First-principles data

Calculations on ordered Ba0.5Sr1.5Cu [C2/m] with PET-OMat-S (machine-learned potential) yield a compression modulus of 15 GPa.

With DFT (PBEsol), we obtain for MnIrSn [F-43m] a compression modulus of 135 GPa.

With PET-OMat-S (machine-learned potential), we obtain for HfZr2Fe4Co5 [P1] a compression modulus of 126 GPa.

Calculations on CaGa2SnO6 [R-3] with SevenNet-0 (machine-learned potential) yield a compression modulus of 106 GPa.